DFT results

Formula  System  Functional  Remark  Electronic dielectric constant along a  Optical dielectric constant along the b axis  Optical permittivity ε∞ along c
anatase TiO₂ supercell of 8 formula units with 1 Sb substituting for Ti and 1 N for O  lowest arrangement found, stress-free, space group Cm, the ideal anatase cell's axes a ≤ b  PBEsol on r2SCAN+rVV10 geometries  this method missed its lab check  6.40  6.76  6.31